{"compound": "Sr7YBi16O48", "space_group": "No. 162", "method": "HSE06", "magnetic moment [μB/atom]": 0.00}
{"compound": "CaTi2Ir2", "space_group": "No. 139", "method": "r2SCAN+rVV10", "magnetic moment [μB/atom]": 0.00}
{"compound": "Cs2K5Au3", "space_group": "Cmc21", "method": "r²SCAN", "magnetic moment [μB/atom]": 0.00}
{"compound": "MnNiAs", "space_group": "No. 189", "method": "r²SCAN", "magnetic moment [μB/atom]": 0.00}
{"compound": "L10 PdZn", "method": "r²SCAN", "magnetic moment [μB/atom]": 0.00}
{"compound": "Ti3AsN", "space_group": "No. 63", "method": "r²SCAN", "magnetic moment [μB/atom]": 0.00}
{"compound": "Ir4BeAl3", "space_group": "No. 123", "method": "r²SCAN", "magnetic moment [μB/atom]": 0.00}
{"compound": "K3Ca2Cl7", "space_group": "No. 139", "method": "r2SCAN+rVV10", "magnetic moment [μB/atom]": 0.00}
{"compound": "beta-V2N", "space_group": "P-31m", "method": "r²SCAN", "magnetic moment [μB/atom]": 0.00}
{"compound": "La2GaGe2", "space_group": "Immm", "method": "r2SCAN+rVV10", "remark": "the magnetic order is undecided", "magnetic moment [μB/atom]": 0.08}
{"compound": "BaZnOTe", "space_group": "No. 63", "method": "r²SCAN", "magnetic moment [μB/atom]": 0.00}
{"compound": "Mg4HfN4", "space_group": "No. 63", "method": "r²SCAN", "magnetic moment [μB/atom]": 0.00}